Q: What does r2SCAN meta-GGA give for a substitutional Pd impurity at the Al site in alpha-aluminum oxide (lowest formation energy configuration for each q) (remark: not checked against measurements)?
A: The (0/+1) CTL above the VBM is 2.34 eV, the shift per unit pressure of the (+1/0) defect level measured from the valence band edge, ET − EV is 12 meV/GPa and the pressure coefficient of the (+1/0) transition level relative to the conduction band, as depth below the CBM is 38 meV/GPa.

Q: What does G0W0 from r2SCAN + r2SCAN+rVV10 relaxation energies give for Sb on Al's site in In3AlAs4 (P-43m) (an ordered alloy) (remark: spin-orbit coupling matters here, and is left out; not converged with the cell's size; not checked against measurements)?
A: The (+1/+2) CTL above the VBM is 0.72 eV and the (0/+1) CTL above the VBM is 1.02 eV.